Calculated properties

At the r2SCAN level, antipolar orthorhombic (Pbca) HfO2 with Er on 6.25% of the cation sites and compensating vacancies on 1.56% of the O sites (clamped to the polar phase's (001) plane at +2% biaxial strain, in its own lowest orientation, one quasi-random Hf30Er2O63 cell) (remark: not checked against measurements) shows an energy above the polar Pca2_1 film of -19.2 meV per formula unit.

At the LDA level, rock salt GaN with Mg on 25% of the cation sites and Sn on 25% of the cation sites (stress-free, one quasi-random Ga24Mg12Sn12N48 cell) (remark: not checked against measurements) shows a lattice constant a of 4.320 Å.

According to r2SCAN, the F-43m phase of AlSb with Mg-for-Al substitution at 6.25% of the Al positions (doping level 1.1×10²¹ cm⁻³) (ordered neutral dopants, r2SCAN+rVV10 lattice parameters of the pristine host, spin-orbit coupling neglected) (remark: not checked against measurements) has a shift of the valence band maximum on doping, referenced to the host atomic cores of 0.100 eV, a fraction of spectral weight preserved at the valence band edge of 96 %, an atom-projected weight of Mg at the valence band edge EV of 0.7 %, a ΔEC on doping (host-core aligned) of 0.087 eV, a retained spectral weight at the conduction band minimum (CBM) of 97 % and a fraction of the conduction band edge state on magnesium of 0.7 %.

According to r2SCAN, an O interstitial paired with a substitutional Zr impurity at the Si site (O_i–Zr_Si) in low quartz (O2Si) (total spin moment of 1 μB in the -1 charge state and 0 μB in the -2 charge state, with a metastable structure in the -1 charge state) (remark: other motions may carry the capture; such barriers missed their lab check, and real ones can be far lower) has a Marcus barrier for valence-band hole capture by the -2 charge state of 0.39 eV.

At the r2SCAN+rVV10 level, wurtzite-structure ZnO with 8.33% cation-site occupancy by scandium and 4.17% charge-compensating metal-site vacancies (σ = 0, single SQS configuration, Zn42Sc4O48) shows a density of 5.412 g/cm3, an effective IR-active phonon frequency for E ⊥ c of 411 cm⁻¹ and an effective polar-mode frequency along the c-axis of 306 cm⁻¹.

At the rev-vdW-DF2 level, one S atom filling a single Si vacancy 3.8 Å beneath the Co/Si-terminated (110) facet of CoSi2 shows a S height above the topmost atoms of the clean surface of -3.85 Å, a S off-centering distance of 0.07 Å, a distance from the sulfur atom to its nearest cobalt neighbor of 2.18 Å, an atoms-in-molecules (AIM) charge of sulfur of -0.55 e and a maximum displacement of the host atoms of 0.14 Å.

At the CCSD(T) with measured sublimation enthalpies level, the reaction 3 MoO2Cl2(g) + 4 N2H4(g) → Mo(s) + 2 MoOCl3(g) + 4 H2(g) + 4 N2(g) + 4 H2O(g) shows a ΔH_298K for the reaction of -4.61 eV.

At the LAK on r2SCAN geometries level, a Ga atom (bonded to 4 O; 3.97 Å from the defect) at interstitial H (charge -1; as a hydroxyl; nearest metals Zn at 2.5 Å, Ga at 2.5 Å, Zn at 2.6 Å, Ga at 2.7 Å and Zn at 2.8 Å) in amorphous In-Ga-Zn oxide (In:Ga:Zn = 1:1:2) (remark: such values missed their lab check; a learned potential made the glass; metals trap two of the electrons, and in HSE06 such forms are almost never as stable as charge +1; includes a lasting rearrangement of the glass) shows a C_Q(⁷¹Ga) of 13.0 MHz.

According to r2SCAN + harmonic transition-state theory, I hopping between interstitial positions in IrSi [Pnma, no. 62] (I on the Si site with that atom kicked out in the ground state, along the fastest diffusion direction, [001], at 1 bar I2, assuming a dilute solution and no compound formation) (remark: not checked against measurements; the lowest interstitial has a host atom off its site, which may take a high barrier to reach; the small cell strains the interstitial, raising its energy; the small cell strains the saddle, raising its energy; one saddle of the network is mostly a move of host atoms, with an assumed prefactor; a lower path may have been missed; reaching this path from the most stable site may cost more) has a log10 permeability in atoms/(m·s) at 100 °C of -103.0, a log10 permeability in atoms/(m·s) at 400 °C of -49.5 and a log10 permeability in atoms/(m·s) at 800 °C of -24.6.

At the r2SCAN with semicore states level, a Ga atom (bonded to 5 O at 1.84 to 2.19 Å) in amorphous In-Ga-Zn oxide (In:Ga:Zn = 3:2:1) (defect-free, quenched sample 6) (remark: such values missed their lab check; a learned potential made the glass) shows a C_Q(⁷¹Ga) of -25.9 MHz.

At the harmonic transition-state theory on RPBE//rev-vdW-DF2 level, the reaction MoCl5* → MoCl4* + Cl* on Si-terminated Mo3Si(110) precovered with 7.4 Cl per nm² (surface cell area 1.35 nm²) (remark: the layer rearranges into a higher form than its reference, and a lower one may exist; may be too fast, as any rise to the separated fragments isn't counted; the reactant is unbound in this method, so this means little) shows a log10(k1/s⁻¹), forward step, T = 200 °C of -18.9, a log10(k1/s⁻¹), forward step, T = 300 °C of -13.9 and a log10(k1/s⁻¹), forward step, T = 400 °C of -10.4.

At the HSE06 band edges on the r2SCAN+rVV10 line-up level, a shorted capacitor of tetragonal (P4mm) PbTiO3 (001) on SrO-ended SrRuO3(001) and under Pt(001) (17 cation planes thick, ending in TiO2, cubic perovskite SrRuO3 and fcc Pt strained to fit the film, abrupt single-domain model, polarized away from the top interface, reached by spontaneous reversal from the opposite polarity) (remark: this method missed its lab check; carriers spilled into the film in r2SCAN+rVV10, so barriers and fields reflect a pinned band edge, not the interface) shows an n-type Schottky barrier with polarisation pointing away from the interface of 1.21 eV, an electron SBH at the interface on the head side of the polarization vector of 0.15 eV, a Φp (P pointing away from the interface) of 1.68 eV and a φBp at the interface where P points from the film into the electrode of 2.74 eV.

According to rev-vdW-DF2, a single F-for-S substitution in a freestanding 2H-WS2 monolayer strained in plane to εxx = εyy = +4% (remark: such values missed their lab check) has a (+/0) thermodynamic transition level above the valence band edge of 0.39 eV, a (+/0) thermodynamic transition level below the conduction band edge of 0.62 eV and a (+1/0) transition level referenced to vacuum of -5.35 eV.

At the PBEsol on HSE06 geometries level, F at an interstitial site paired with a substitutional Te dopant (F_i–Te_Si) in diamond cubic Si [Fd-3m, no. 227] (charge 0, spin 1/2, about C3v symmetry, nucleus: Si with 3 Si at 2.34 Å and 1 Te at 2.61 Å, with the most spin, mean of 3 alike) (remark: the cell is far too small for this state; sensitive to the k-mesh; the isotropic part lacks core polarization) shows an A_iso(²⁹Si) of -5.12 MHz and a b(²⁹Si) (A∥ = a + 2b) of -5.01 MHz.

According to r2SCAN+rVV10, the band of the torsion of CH3 bonded to C (2 modes per cell) at the reacting site before the step O-H* + O-SiH2(NHtBu)* → (O)2SiH2* + tBuNH2 (earlier: SiH2(NHtBu)2 binds at O-H and loses NHtBu as tBuNH2) on amorphous InGaZnO4 with 6.9 OH per nm² (1.2 nm² cell) (remark: not checked against measurements; one small patch, and a learned potential made the glass) has a surface-normal component of the infrared intensity per cell of 0.0 km/mol.

According to r2SCAN+rVV10, Si dangling-bond defect of the N_2O≡Si type near the interface of Si4O5N2 on Si(001) (1.9 Å into the amorphous Si4O5N2 from interface 1, total charge 0, reaction: Si• + HF → Si-F + H) (remark: one path at one site in one model; the bonds that change differ from those named; may include a change elsewhere in the stack; not checked against measurements) has an energy of the separated products relative to the separated reactants of -0.90 eV.